Crystal  Symmetry  System  Method  Remark  Result  measured
MgPbSn4Se6  P2/m  +1.2% shear deformation between [001] and [010]  r2SCAN  -  total energy per atom referenced to zero strain 0.471 meV/atom; τ 0.470 GPa  -
Ra2CdSeO6  Fm-3m  -  r2SCAN  -  E_form -1.81 eV/atom  -
In2Al2P3Sb  Cm  -  r2SCAN  -  reciprocal of the direction-averaged inverse hole effective mass 0.229 mₑ  -
Ti2SSeTe2  P3m1  -  r²SCAN+D3(BJ)  -  cell volume per atom 23.9 Å³ per atom  -
SnZrS3Se  Cm  -  LDA  doubtful: it includes the strain energy of another functional's geometry  E_form -0.97 eV/atom  -
PdCuO2  R-3m  -  LDA  -  cell volume per atom 10.6 Å³ per atom  -
Pd3AgCu2  P-3m1  +1.2% shear deformation between [11-20] and [0001]  r2SCAN  without LO-TO splitting  highest phonon wavenumber at q = 0 (without LO–TO splitting) 245 cm⁻¹  -
ordered CuIn0.2Al0.8  P4/mmm  -  MACE-MPA-0 (machine-learned potential)  doubtful: it relaxed to a cell whose proportions differ from the given one's by over 8%  lowest ω_opt(Γ) (< 0 if imaginary) 49.32 cm⁻¹  -
Pb3Ge2Se2Te3  R3m  -  PET-OMAD-S (machine-learned potential)  -  lowest ω_opt(Γ) (< 0 if imaginary) -27.04 cm⁻¹  -
L12 Fe3Pt  Pm-3m  +1.5% biaxial strain in the (111) plane  LDA  -  magnetic moment 2.01 μB per atom  unstrained Fe3Pt (Cu3Au (L1_2) type, ordered, Pm-3m): saturation moment per atom = 2.2 μB (extrapolated to 0 K, magnetization)
WIrTiAl  F-43m  on the lattice of NbIrTiAl  HISS  -  magnetic moment 0.50 μB per atom  -
Fr2MnI2Cl4  I4/mmm  under biaxial strain of -0.5% in the (001) plane  r²SCAN+rVV10  -  magnetic moment 0.33 μB per atom  -